* orthorhombic Ge7Si [Pmn21, No. 31]: GFN1-xTB (tight binding) (remark: doubtful: the gap is so narrow that the bands may be crossed or inverted) calculated lowest direct band-gap energy E_dir 0.040 eV
* Zr2TiN3 [P-3m1]: revPBE electronic density of states near the Fermi level (within about 0.2 eV) 0.342 states/eV per atom
* tetragonal Ge [I4/mmm, No. 139]: Tersoff (force field) C44 51.53 GPa, isotropic Poisson ratio (VRH) 0.245, Vickers hardness HV from an empirical formula 6.358 GPa, polycrystalline longitudinal sound velocity 4.997 km/s, isotropic aggregate VS 2.905 km/s, elastic Debye temperature θD 331.9 K [experiment: Ge (Fd-3m): Poisson's ratio = 0.278 (close to -s12/s11, cube-axis value), microindentation hardness = 7.644 GPa, longitudinal speed of sound = 5400 m/s, Debye temperature = 366 K (calorimetric, low-temperature limit); Ge (cubic, Fd-3m): transverse speed of sound = 3.207 km/s (0 K)]
* orthorhombic Sn2PbBaO6 [Pmm2, No. 25], at 16 gigapascals: HSE06@PBE calculated energy gap 3.53 eV